compound & case & functional & remark & result \\
\hline
low-density a-InGaZnO4 model with ρ = 5.53 g·cm⁻³ & O atom (bonded to 2 In and 1 Ga at 1.89 to 2.16 Å), defect-free, quenched sample 7 & HSE06 on r2SCAN geometries & such values missed their lab check; a learned potential made the glass & ¹⁷O quadrupolar coupling constant C_Q 5.73 MHz \\
gas-phase dissociation AlHMe2 → AlMe2 + H & - & r2SCAN-D4//ωB97X-D3(BJ) & not checked against measurements & bond dissociation energy at 0 K 3.45 eV \\
gas-phase reaction HfCl3(NHtBu) → HfCl3 + NHtBu & - & ωB97M-V//PBE0-D3(BJ) & not checked against measurements & BDE at 298 K 432.4 kJ/mol; reaction free energy at 298 K and 1 bar 377 kJ/mol; reaction free energy at 500 K and 1 bar 337 kJ/mol; reaction free energy at 700 K and 1 bar 298 kJ/mol \\
anatase-phase TiO2 with 1 In substituted for Ti and 1 Li inserted interstitially in a cell of 8 formula units & lowest arrangement found, stress-free & PBEsol & the same calculation in r2SCAN+rVV10 missed its lab check; these methods wrongly put other TiO2 phases below rutile & total energy with respect to the rutile phase -40.0 meV per formula unit \\
clean NiAl(110) slab & O atom (in CO; bonded to C) of reacted Cr(CO)6 (split into C5CrO5 (on Al and Ni) and CO (on Ni)), coverage 1.08 per nm² & r2SCAN+rVV10 & other products may be lower & bond distance R(O–C) 1.15 angstrom; vertical distance above the highest heavy atom of the adsorbate-free surface 2.9 angstrom \\
Si(111)(2×2) + 15.6 H/nm², adsorbed on the bare adatom–rest-atom surface & removal of one surface atom as SiH4(g), 1.53 nm² cell & rev-vdW-DF2//r2SCAN+rVV10 & not checked against measurements; a rebuilt layer, which a real surface needn't reach; an upper bound & minimum removal energy over the sites sampled, any ligands coming from the surface 0.77 eV \\
hybrid organosilica glass (SiCOH) with CH2 substituted for one in four bridging oxygens (simulation cell Si32C16O48H32) & reaction Si-C + H2O → Si-OH + H-C of one molecule with one Si-C bond, at one 1.86 Å bond picked for a low transition state, with the attacked Si bonded to 3 O and 1 C, and the leaving C to 2 H and 2 Si at angles of 110°, 110° and 112° to the bond, before the molecule comes & r2SCAN+rVV10 & the glass is a bond-switching model & net charge on the attacked Si by Bader partitioning 3.14 e; net Bader charge on the departing C -1.50 e \\
amorphous Si4O5N2 network & one CH4 molecule, at one cell's bottleneck, in a ring of 9 Si, 2 N and 7 O atoms, centred 1.94 Å from the nearest atom of the undisturbed glass, closest contact H to N 2.05 Å, at the transition state & r2SCAN+rVV10 & a learned potential made the glass & rigid-host harmonic frequency ω of guest mode 13 (in descending order of frequency) 400 cm^-1; rigid-host harmonic frequency ω of guest mode 14 (in descending order of frequency) 330 cm^-1 \\
gaseous CH2NH2 & name: aminomethyl radical & CCSD(T)//ωB97X-D3(BJ) & not checked against measurements & ionization energy without geometry relaxation 6.91 eV \\
MoO2(CH3)Cl(a) → MoO2Cl(a) + CH3(a) on the molybdenum (110) surface & - & rev-vdW-DF2 & the barrier may be too low, as DFT didn't follow the whole path & Mo–C distance in the transition state, breaking bond 2.99 angstrom; magnitude of the TS imaginary frequency with the slab atoms held fixed 117 cm^-1; net Bader charge of the adsorbate at the transition state -2.45 e; ΔE_ZPE‡ for the forward reaction -0.06 eV \\
monolayer BN on a polar monolayer of α-In2Se3-type In2Te3 & √3×√3 on 1×1 cells, rotated by 30°, the polar layer strained to fit, the polar layer's dipole towards BN, which lies on its fourfold side & rev-vdW-DF2 with spin-orbit coupling & not checked against measurements & valence band maximum relative to the vacuum above (at Γ in the supercell's folded zone) -4.466 eV; layer 1 character of the valence-band maximum (bottom layer = 1) 100 %; layer 2 character of the valence-band maximum (bottom layer = 1) 0.00 %; CBM energy vs. upper vacuum level (supercell Γ point) -3.956 eV; proportion of the conduction-band-edge state localised in layer 1 from the bottom 99 %; proportion of the conduction-band-edge state localised in layer 2 from the bottom 1 % \\
gas-phase dissociative ionization e⁻ + NiH(dmap) → Ni(dmap) + H⁺ + 2 e⁻ & dmap: 1-dimethylamino-2-propoxo & ωB97M-V//ωB97X-D3(BJ) & not checked against measurements & thermodynamic threshold (T = 0 K) 16.28 eV \\
the reaction SiH3N(CH3)2* → SiH2N(CH3)2* + H* on Ru/Si-terminated CsCl-type RuSi(110) & - & rev-vdW-DF2 & this method missed its lab check; the saddle has no imaginary mode on a rigid slab; it probably has a faster way to split & reaction barrier measured from the adsorbed reactant 0.13 eV; transition-state energy referenced to the vapor-phase reactant -1.97 eV \\
α-cristobalite SiO2(101) with 4.9 single silanols per nm² & reaction O-InMe2* + H2O + H2O → O-InMe(OH)* + CH4 + H2O (co-reactant's ligand exchange; following O-H* + InMe3 → O-InMe2* + CH4; the grafted In is bonded to one O and one OH of the surface), 1.63 nm² cell & transition-state theory on ωB97M-V//r2SCAN+rVV10 & r2SCAN+rVV10 missed its lab check on barriers & log₁₀ of the first-order rate constant for reaction from the adsorbed state, in s⁻¹, at 100 °C -3.4; log₁₀ of the first-order rate constant for reaction from the adsorbed state, in s⁻¹, at 200 °C 0.0; log₁₀ of the first-order rate constant for reaction from the adsorbed state, in s⁻¹, at 300 °C 2.3; log₁₀ of the first-order rate constant for reaction from the adsorbed state, in s⁻¹, at 400 °C 3.9 \\
H-atom loss on electron ionization of gaseous GaH2(PH3) (products: GaH(PH3)⁺ + H + 2 e⁻) & - & B2GP-PLYP-D3(BJ)//ωB97X-D3(BJ) & not checked against measurements & thermodynamic threshold (T = 0 K) 9.09 eV \\
bare ruthenium(0001) versus amorphous SiO2, OH coverage 4.1 nm⁻² & initial uptake of RuO4 after the inhibitor 2,2,6,6-tetramethyl-3,5-heptanedione (enol) (100 Pa; a full layer wherever it stays), precursor at 10 Pa & transition-state theory on optB88-vdW//r2SCAN+rVV10 (no better than guessing on published processes) & r2SCAN+rVV10 missed its lab check on sticking probabilities; first steps on ideal surfaces, not a film's selectivity; one patch of a glass that a learned potential made; the limits are for a further step that takes 1 s or no time; the slab has a lower form; this approach missed its lab check on selectivity; uptake on Ru(0001) is rough; uptake on SiO2 may be too low & lower bound on log10 of the ratio of uptake rates, Ru(0001) to SiO2, at 150 °C 10.1; lower bound on log10 of the ratio of uptake rates, Ru(0001) to SiO2, at 250 °C 4.9; lower bound on log10 of the ratio of uptake rates, Ru(0001) to SiO2, at 350 °C 4.7; upper bound on log10 of the uptake-rate ratio, Ru(0001) to SiO2, at 150 °C 22.2; upper bound on log10 of the uptake-rate ratio, Ru(0001) to SiO2, at 250 °C 7.4; upper bound on log10 of the uptake-rate ratio, Ru(0001) to SiO2, at 350 °C 8.8 \\